When the (10-10) surface of BaGa(BO3)F2 (space group P63/m) (ending in half a plane of Ba over O, from the bulk band edges) is calculated with r2SCAN meta-GGA, the electron affinity is 0.41 eV.

When the (210) surface of Ag2CdGeS4 (space group Pna21) (ending in Ag over AgS, from the bulk band edges) is calculated with r2SCAN meta-GGA, the electron affinity is 4.55 eV.